According to PET-OMAD-S (machine-learned potential), Ca$_2$PdIrIn in Pmmm, No. 47 (superlattice with a 1 + 1 repeat) has a K$_0$ of 76 GPa.

According to PET-MAD-S 1.6 (machine-learned potential), LiSePS in Pm, No. 6 has a K$_0$ of 31 GPa.

At the PET-MAD-S 1.6 (machine-learned potential) level, La$_2$AuZnSi$_2$ in P$\bar{6}$m2, No. 187 shows a K$_0$ of 75 GPa.

According to rVV10, 1T-palladium diselenide in P$\bar{3}$m1, No. 164 has a K$_0$ of 61 GPa.